First-principles data

| Crystal | Symmetry | System | Method | Remark | Result |
|---|---|---|---|---|---|
| anatase TiO2 co-doped with 1 Dy on Ti and 1 F on O sites per 8 formula units | - | lowest-energy config. found, zero-stress cell, s.g. Cm, ideal-anatase axes a ≤ b, monodomain, const. strain, 0 K | DFT (LDA) | the same calculation in r2SCAN+rVV10 missed its lab check; the anatase cell is probably only metastable; the cell is polar, so this may be a frozen ferroelectric's response | ΔD/(ε_0 ΔE) along b between E = ±1 MV/cm 76.6; induced polarisation along the b axis at 1 MV/cm 6.69 μC/cm²; volumetric capacitive energy density at 1 MV cm⁻¹ along b 3.17 J/cm³ |
| Ru(0001) (clean surface) | - | reaction HfCp(NMe2)3 → C11H22HfN3* + H* (by C-H scission; HfCp(NMe2)3 = (cyclopentadienyl)tris(dimethylamido)hafnium) at a full inhibitor layer of isopropanol (bound by iPrOH → C3H7O* + ½ H2; 3.8 per nm²), 1.57 nm² surface unit cell, gas-phase pressure of 10 Pa | transition-state theory on optB88-vdW//r²SCAN+rVV10 | not checked against measurements; the inhibitors move aside, over an unknown barrier; with estimated vibrations | Arrhenius E_a of the reaction from the adsorbed state at 250 °C 1.26 eV; lg(k/s⁻¹) for the reaction starting from the adsorbed state, 250 °C -3.8; log k_b (base 10, backward reaction, s⁻¹) at 250 °C 6.8; log10 of the reaction probability at 250 °C -16.1 |
| zinc-blende AlAs | F-43m, no. 216 | substitutional Ru on the Al site, N_defect = 1e20 cm^-3, charge state +1, free-carrier scattering omitted | PBEsol (partly with r²SCAN force constants) + T-matrix and Boltzmann transport | the same calculation in r2SCAN missed its lab check on dopants that give free carriers; the defect's scattering is probably a little low | average phonon-defect scattering rate at 0.5 THz 0.024 ns⁻¹; average phonon-defect scattering rate at 1 THz 0.41 ns⁻¹; average phonon-defect scattering rate at 1.5 THz 3.3 ns⁻¹; average phonon-defect scattering rate at 2 THz 33 ns⁻¹; average phonon-defect scattering rate at 3 THz 40 ns⁻¹; average phonon-defect scattering rate at 4 THz 47 ns⁻¹ |
| the reaction Ru(chd)(CO)3* → Ru(chd)(CO)2* + CO* on Ru/Si-terminated CsCl-type RuSi(110) precovered with 12.9 Si per nm² | - | 1.7 nm² cell, chd: 1,3-cyclohexadiene | harmonic transition-state theory on r²SCAN+rVV10//rev-vdW-DF2 | the same calculation in rev-vdW-DF2 missed its lab check on clean surfaces' barriers; may be too fast, as any rise to the separated fragments isn't counted | log10 of the rate constant of the forward reaction in s⁻¹ at 200 °C 2.5; log10 of the rate constant of the forward reaction in s⁻¹ at 300 °C 4.0; log10 of the rate constant of the forward reaction in s⁻¹ at 400 °C 5.0; log10 of the reaction probability per incident gas molecule at 300 °C -7.2 |